Simulation summary

| Formula | Space group | Case | Theory | Remark | Result |
|---|---|---|---|---|---|
| CuSr₂O₂Br₂ | I4/mmm | - | rev-vdW-DF2+U | - | density of states N(E) averaged over approximately E_F ± 0.2 eV 0.120 states/eV per atom |
| Mo₂Ti₂CN | Cmmm | - | DFT-PBEsol | - | density of states N(E) averaged over approximately E_F ± 0.2 eV 0.708 states/eV per atom |
| 1T-PtSe₂ | - | - | rev-vdW-DF2 | - | density of states N(E) averaged over approximately E_F ± 0.2 eV 0.213 states/eV per atom; Fermi-surface average of v_F 4.028 10⁵ m/s |
| Sn2GeSi | Pmm2 | +1% uniaxial strain along [001] | DFT (LDA) | doubtful | density of states N(E) averaged over approximately E_F ± 0.2 eV 0.090 states/eV per atom |